First-principles data

We ran rev-vdW-DF2 on K₆Cu₂IBr₃ (No. 5) (remark: doubtful: it includes the strain energy of another functional's geometry) and found that its formation energy is -1.11 eV per atom.
We ran rev-vdW-DF2 on LaRh₃Ga₂ (No. 191) and found that its formation energy is -0.79 eV per atom.
When InGaAlSb₃ (No. 36) is calculated with AM05 (remark: doubtful: it includes the strain energy of another functional's geometry), the formation energy is -0.09 eV per atom.
We ran BEEF-vdW on SrNiAlGe₂ (No. 107) and found that its formation energy is -0.41 eV per atom.
We ran PBEsol on HfTiNS (No. 160) and found that its formation energy is -1.68 eV per atom.
We ran PBEsol on DySc4 (I4/mmm) and found that its formation energy is 0.05 eV per atom.
When Mg₃Hg₃Zn₂O₈ (No. 99) is calculated with HSE06, the formation energy is -1.30 eV per atom.
We ran r2SCAN on LaCeNi₂O₆ (No. 155) (remark: doubtful: the cells may be in different spin or electronic states, so their differences needn't come from the stated change) and found that its formation energy is -2.45 eV per atom.